Simulation summary

1. Ba3MoO6 (C2/m), Lu substituting for Ba (6-fold site), 1 in 12: r2SCAN theoretical widest DOS gap near the Fermi level E_F 2.084 eV, theoretical gap between the highest occupied and lowest unoccupied levels 0.000 eV
2. TiHg, (101) film, about 14 Å thick, with Pd for the outermost Hg: PBEsol (remark: doubtful) mean nearest-neighbour (NN) spacing 2.778 Å, thickness excluding van der Waals radii 11.66 Å, shortest interatomic distance between a substituted site and the remainder of the film 2.629 Å
3. (100) NiLaBN surface (P4/nmm), 7.4 Å thick film: r2SCAN mean nearest-neighbour (NN) spacing 1.855 Å, extent of the slab's atomic coordinates along the surface normal 5.631 Å, separation of the closest pair of atoms 1.383 Å
4. (11-20) Cr4GeC2As surface (P-6m2), 7.3 Å thick film: PBEsol (remark: doubtful) net spin moment 0.30 μB/atom